Simulation summary

optB88-vdW//rev-vdW-DF2 gives adsorbed HI on Ru(0001) with preadsorbed CH2CHCH2 at 2.9 per nm² (supercell area of 1.02 nm²) (remark: the same calculation in rev-vdW-DF2 missed its lab check on clean surfaces) an E_ads (negative if bound) of -0.70 eV.
RPBE//rev-vdW-DF2 gives adsorbed CH3 on Mo(110) with preadsorbed C6H6 at 1.7 per nm² (supercell area of 1.75 nm²) (remark: the same calculation in rev-vdW-DF2 missed its lab check on clean surfaces) an E_ads (negative if bound) of -1.84 eV.